Computed values

gas-phase oxidative addition Rh(EtCp)(CO) + CH4 → RhH(EtCp)(CH3)(CO) by ωB97M-V//ωB97X-D3(BJ) (remark: this method missed its lab check on transition metals' reaction enthalpies) -> reaction enthalpy at 298 K -68.3 kJ/mol, Gibbs energy of reaction at 100 °C and 1 bar -10.2 kJ/mol, Gibbs energy of reaction at 200 °C and 1 bar 5.2 kJ/mol, Gibbs energy of reaction at 300 °C and 1 bar 20.4 kJ/mol, Gibbs energy of reaction at 400 °C and 1 bar 35.4 kJ/mol
bimolecular gas-phase abstraction step F + Al(C2H5)3 → Al(CH3CH)(C2H5)2 + HF by PW6B95-D3(BJ)//ωB97X-D3(BJ) -> reaction enthalpy at 298 K -177.1 kJ/mol
gas-phase ligand exchange TiCpCl3 + SiH3N(CH3)2 → Ti(N(CH3)2)CpCl2 + SiH3Cl by ωB97M-V//ωB97X-D3(BJ) (remark: not checked against measurements) -> reaction enthalpy at 298 K 0.8 kJ/mol, Gibbs energy of reaction at 100 °C and 1 bar 15.9 kJ/mol, Gibbs energy of reaction at 200 °C and 1 bar 20.0 kJ/mol, Gibbs energy of reaction at 300 °C and 1 bar 24.0 kJ/mol, Gibbs energy of reaction at 400 °C and 1 bar 28.1 kJ/mol
the gas-phase oxidative addition RhH(CO)3 + PH3 → RhH2(PH2)(CO)3 by PBE0-D3(BJ)//ωB97X-D3(BJ) (remark: the same calculation in ωB97M-V missed its lab check on transition metals' reaction enthalpies) -> reaction enthalpy at 298 K -19.6 kJ/mol